DFT results

## beta-Ga₂O₃, calcium on the gallium site neighboring zirconium on the gallium site (Ca(Ga)–Zr(Ga)), net charge 0, at the Ga lattice position having 6 O atoms 1.94 to 2.07 Å away
DFT-r2SCAN results
Q_O (Bader, single atom at r = 1.4 Å from the defect centre): -1.31 e
Q_O (Bader, single atom at r = 1.6 Å from the defect centre): -1.34 e
q_Bader(O) averaged over 2 atoms 2.6 Å from the defect center: -1.33 e
q_Bader(O) averaged over 2 atoms 2.7 Å from the defect center: -1.33 e
Q_O (Bader, single atom at r = 3.4 Å from the defect centre): -1.31 e
Q_O (Bader, single atom at r = 3.5 Å from the defect centre): -1.34 e

## F-covered anatase TiO₂(101) surface with 5.2 nm⁻² terminal and 5.2 nm⁻² bridging F, O atom (bonded to C, and to Ti of the surface) of intact adsorbed acetylacetone (enol), areal coverage of 0.86 per square nanometer
r²SCAN on r²SCAN+rVV10 geometries results
remark: a bond of the surface opens
ground-state q_Bader(O): -1.15 e
Bader charge of O with the core hole (hole charge included): -0.72 e
change in adsorbate Bader electron population from the ground state to the core-hole state (overestimates electron transfer): 0.22

## α-quartz SiO₂, sulfur on the oxygen site neighboring zirconium on the silicon site (S(O)–Zr(Si)), charge +2, atom: O with 1 Si at 1.71 Å, 1 S at 1.78 Å and 1 Zr at 2.15 Å, 1.6 Å from the defect
DFT-r2SCAN results
O Bader charge q (ground state): -1.32 e
shift in the QTAIM atomic charge of O from its value in the defect-free crystal: 0.30 e

## HfZrO₄ in Pc, carbon on the oxygen site neighboring scandium on the hafnium site (C(O)–Sc(Hf)), ferroelectric orthorhombic phase with alternating (001) planes of Hf and Zr, q = -1, at the O site neighboring 2 Hf at 2.04–2.13 Å and 1 Zr at 2.17 Å
DFT-r2SCAN results
Q_O (Bader, single atom at r = 1.4 Å from the defect centre): -1.20 e
Q_O (Bader, single atom at r = 2.3 Å from the defect centre): -1.35 e
Q_O (Bader, single atom at r = 2.4 Å from the defect centre): -1.31 e
Q_Zr (Bader, single atom at r = 2.6 Å from the defect centre): 2.49 e
Q_O (Bader, single atom at r = 2.7 Å from the defect centre): -1.34 e
Q_O (Bader, single atom at r = 2.8 Å from the defect centre): -1.34 e

## clean GaAs(110), O atom (bonded to H and O) of intact adsorbed H2O2, areal coverage of 0.74 per square nanometer
r²SCAN on r²SCAN+rVV10 geometries results
remark: at best metastable, as a reacted form is lower; less sure, as electrons probably drifted into a level that the hole pulls down
Bader charge of O with the core hole (hole charge included): -0.41 e
change in adsorbate Bader electron population from the ground state to the core-hole state (overestimates electron transfer): 0.65

## baddeleyite-type HfO₂, titanium on the hafnium site neighboring a nitrogen interstitial (Ti(Hf)–Nᵢ), defect charge of +3
DFT-r2SCAN results
Q_O (Bader, single atom at r = 1.8 Å from the defect centre): -1.20 e
Q_O (Bader, single atom at r = 2.0 Å from the defect centre): -1.20 e
q_Bader(O) for one atom at 2.1 Å from the defect center (3rd highest in value of 3 site types there): -1.29 e
Bader atomic charge of a single oxygen atom located 2.1 Å from the centre of the defect, ranked 2nd highest by value of 3 types at that distance: -0.88 e
Bader atomic charge of a single oxygen atom located 2.1 Å from the centre of the defect, ranked highest by value of 3 types at that distance: -0.82 e
Q_O (Bader, single atom at r = 2.3 Å from the defect centre): -0.88 e

## surface-hydroxylated (0001) α-Al₂O₃ (areal density of bridging OH = 15.3 nm⁻²), O atom (in a molecule with no bond to the surface; bonded to C; accepting 2 H bonds from O) of intact adsorbed benzaldehyde, areal coverage of 0.73 per square nanometer
r²SCAN on r²SCAN+rVV10 geometries results
remark: less sure, as electrons probably drifted into a level that the hole pulls down
Bader charge of O with the core hole (hole charge included): -0.71 e
change in adsorbate Bader electron population from the ground state to the core-hole state (overestimates electron transfer): 0.25

## clean monoclinic ZrO₂(-111) surface, O atom (in C12H10Co2O6; bonded to C, and to Zr of the surface; O-C 1.24 Å, O-surface Zr 2.22 Å) of reacted dicobalt hexacarbonyl tert-butylacetylene (rearranged), areal coverage of 0.75 per square nanometer
r²SCAN on r²SCAN+rVV10 geometries results
remark: other products may be lower
ground-state q_Bader(O): -1.24 e
Bader charge of O with the core hole (hole charge included): -0.77 e
change in adsorbate Bader electron population from the ground state to the core-hole state (overestimates electron transfer): 0.17

## pristine Al(111), O atom (bonded to C and Si; O-C 1.44 Å, O-Si 1.61 Å; one of 2 alike) of intact adsorbed Si(OEt)4, areal coverage of 0.91 per square nanometer
r²SCAN on r²SCAN+rVV10 geometries results
remark: the hole is probably overscreened in this small cell
Bader charge of O with the core hole (hole charge included): -0.80 e
change in adsorbate Bader electron population from the ground state to the core-hole state (overestimates electron transfer): 0.38

## hydroxylated bixbyite Y2O3(111), with 3.1 bridging OH per nm², O atom (in ClMoO2; bonded to Mo) of reacted MoO2Cl2 (split into ClMoO2 (on O and Y) and Cl (on Y)), coverage 0.52 per nm²
r²SCAN on r²SCAN+rVV10 geometries results
remark: other products may be lower
ground-state q_Bader(O): -0.81 e
Bader charge of O with the core hole (hole charge included): -0.54 e
change in adsorbate Bader electron population from the ground state to the core-hole state (overestimates electron transfer): 0.44

## tetragonal SrTiO₃ in I4/mcm, fluorine on the oxygen site neighboring a vacancy on the titanium sublattice (F(O)–V(Ti)), charge -3, on the O site with 2 Ti at 1.96 Å and 4 Sr at 2.67–2.85 Å
DFT-r2SCAN results
q_Bader(O) averaged over 4 atoms 2.3 Å from the defect center: -1.22 e
q_Bader(Sr) averaged over 2 atoms 2.7 Å from the defect center: 1.63 e
q_Bader(Sr) averaged over 2 atoms 2.9 Å from the defect center: 1.62 e
Q_Ti (Bader, single atom at r = 3.0 Å from the defect centre): 2.27 e
Q_O (Bader, single atom at r = 3.1 Å from the defect centre): -1.22 e
q_Bader(O) averaged over 3 atoms 3.4 Å from the defect center: -1.32 e

## hydroxylated wurtzite ZnO(0001), with 5.6 bridging OH per nm², surface O atom (bonded to H and Zn, and to Sn of the adsorbate; donating an H bond to O; 0.5 Å above the adsorbate-free surface's top heavy atom) beside the adsorbed product of the step O-Sn(NMe2)3* + H2O → O-Sn(NMe2)2(OH)* + HNMe2 (earlier: Sn(NMe2)4 binds at O-H and loses NMe2 as HNMe2), coverage 0.92 per nm²
r²SCAN on r²SCAN+rVV10 geometries results
remark: the slab has an unscreened polarization field; the product may have lower forms
ground-state q_Bader(O): -1.32 e
Bader charge of O with the core hole (hole charge included): -0.84 e